DFT results

Crystal; Symmetry; Case; Functional; Remark; Result
β-Si3N4; P63/m; Fe migration by the interstitial mechanism, path: the lowest for long-range travel along one line, charge +1; r²SCAN; "the supercell may bias an open shell's anisotropy; not checked against measurements"; "slope of the migration barrier with tensile biaxial strain in the (001) plane -46 meV/%; slope of the migration barrier with tensile strain under uniaxial stress along [100] (minimum over orientations) -42 meV/%; slope of the migration barrier with tensile strain under uniaxial stress along [100] (maximum over orientations) 12 meV/%"
amorphous SiO2 with 4.1 OH per nm²; -; "reaction MoF6 → MoF5* + F* at a full inhibitor layer of ethanol (bound by EtOH + OH* → C2H5O* + H2O; 3.4 per nm²), less one molecule per cell,, 1.45 nm² cell, gas at 10 Pa"; transition-state theory on rev-vdW-DF2//r2SCAN+rVV10; "not checked against measurements; one patch of a glass that a learned potential made; the slab has a lower form; with estimated vibrations"; log10 of the rate constant of the reaction from the adsorbed state in s⁻¹ (400 °C) 3.7
NiAl; Pm-3m; N trapped at a vacancy of Ni; RPBE on rescaled r2SCAN geometries; not checked against measurements; "log10 of the vacancies per host atom needed to trap half of the N (100 °C) -13.5; log10 of the vacancies per host atom needed to trap half of the N (400 °C) -7.6; log10 of the vacancies per host atom needed to trap half of the N (800 °C) -4.9"
pristine α-Al2O3(0001); -; "C atom (bonded to N and 2 C; C-N 1.36 Å, C-C 1.40 to 1.41 Å) of intact adsorbed benzotriazole, coverage 0.73 per nm²"; r2SCAN ΔSCF on r2SCAN+rVV10 geometries; not checked against measurements; "core-level C 1s binding-energy shift (relative to C bonded to N and 2 C in gaseous benzotriazole, 1.38, 1.40 and 1.41 Å from its heavy neighbours) -0.27 eV; initial-state part of the C 1s shift (relative to C bonded to N and 2 C in gaseous benzotriazole, 1.38, 1.40 and 1.41 Å from its heavy neighbours) 0.52 eV; final-state (screening) part of the C 1s shift (relative to C bonded to N and 2 C in gaseous benzotriazole, 1.38, 1.40 and 1.41 Å from its heavy neighbours) -0.79 eV"
Mn + In system (two neutral atoms in free space); -; lowest electronic state found, head-on collision, by centre-of-mass energy; scalar-relativistic r2SCAN; not checked against measurements; "distance of closest approach (at 1000 eV) 0.609 Å; distance of closest approach (at 3000 eV) 0.4318 Å"
bare AlN(10-10); -; "Si atom (in C2H7Si; bonded to H and 2 C, and to N of the surface) of reacted SiHMe3 (split into C2H7Si (on Al and N) and CH3 (on Al)), coverage 1.08 per nm²"; r2SCAN on r2SCAN+rVV10 geometries; other products may be lower; "Bader charge of Si (ground state) 2.80 e; Bader charge of Si (with the core hole, counting its charge) 2.01 e; adsorbate's gain of Bader electrons with the core hole (which overstates the charge transfer) 0.43"
the gas-phase abstraction SiCl4 + H → SiCl3 + HCl; -; -; r2SCAN-D4//ωB97X-D3(BJ); -; reaction enthalpy at 298 K 17.1 kJ/mol
a-Ga-Zn-O (cation ratio Ga:Zn = 1:2); -; "H atom (of a hydroxyl; nearest O at 0.979 and 2.01 Å; its O has Ga at 1.97 Å (which has 4 O), Zn at 1.98 Å (4 O)) at interstitial H (charge +1; as a hydroxyl; nearest metals Zn at 2.3 Å, Ga at 2.4 Å, Ga at 2.8 Å, Zn at 3.0 Å and Zn at 3.1 Å)"; LAK on r2SCAN geometries; "such values missed their lab check, which had only other elements; a learned potential made the glass; includes a lasting rearrangement of the glass"; "quadrupole coupling C_Q of ²H 0.256 MHz; field-gradient asymmetry η 0.10"
Hf2Ni2Sn; P4/mbm; -; r²SCAN; the lattice has imaginary phonons at 295 K in one or more functionals; "lattice constant a 7.0242 Å; lattice constant c 3.3774 Å"
F⁻ formation from gaseous HfH2F by electron-induced ion-pair dissociation, leaving HfH2⁺; -; -; B2GP-PLYP-D3(BJ)//ωB97X-D3(BJ); "not checked against measurements; a structure keeps a stray imaginary mode"; thermochemical threshold energy at 0 K 10.75 eV
SiH(GeH3)(SiH3)–GeH3 + H2O (aqueous Si–Ge cleavage, SiGe cluster model); -; 3 further explicit waters, in pure water, associative path; ωB97M-V/SMD//B3LYP-D4; "this method missed its lab check; rough, as its top isn't a saddle; ωB97M-V's barriers for Ge and SiGe are far above those from measured etch rates"; "gas-phase electronic part of the Gibbs energy barrier at 25 °C 181.8 kJ/mol; continuum solvation part of the Gibbs energy barrier at 25 °C -97.4 kJ/mol; zero-point part of the Gibbs energy barrier at 25 °C -5.4 kJ/mol; thermal enthalpy part of the Gibbs energy barrier at 25 °C 0.5 kJ/mol; entropic (-TΔS) part of the Gibbs energy barrier at 25 °C 41.8 kJ/mol"
anatase titanium(IV) oxide; I4_1/amd; Cu-on-Ti substitution (Cu_{Ti}), charge +1, spin 2, about Cs symmetry, nucleus: O with 1 Cu at 1.97 Å and 2 Ti at 2.09 to 2.28 Å, 1.97 Å from the atom with the most spin; HSE; a lower, rearranged state exists; "principal ¹⁷O hyperfine value (smallest in size) -2.17 MHz; principal ¹⁷O hyperfine value (middle in size) 13.4 MHz; principal ¹⁷O hyperfine value (largest in size) -87.0 MHz; core-polarization part of the isotropic ¹⁷O hyperfine coupling 32.6 MHz"